[HSE06] a Si dangling bond (backed by three O) with added H near the interface of nitrided SiO2 on Si0.75Ge0.25(110) strained to Si, 6.1 Å into the amorphous SiO2 from interface 1 (remark: one site in one model; a lower structure may be missing; this method missed its lab check): binding energy (positive if bound) relative to interstitial H 5.3 Å into the amorphous SiO2 (Fermi level at the VBM of Si0.75Ge0.25) = 2.72 eV, binding energy (positive if bound) relative to interstitial H 5.3 Å into the amorphous SiO2 (Fermi level at mid-gap of Si0.75Ge0.25) = 3.26 eV, binding energy (positive if bound) relative to interstitial H 5.3 Å into the amorphous SiO2 (Fermi level at the CBM of Si0.75Ge0.25) = 3.09 eV